Computed values

| Formula | Theory | Remark | Reaction energy with each species adsorbed separately [eV] |
|---|---|---|---|
| SiHCl₂* → SiHCl* + Cl* on the Si-terminated NbSi₂(101̄2) surface | r2SCAN+rVV10//rev-vdW-DF2 | not checked against measurements | -0.69 |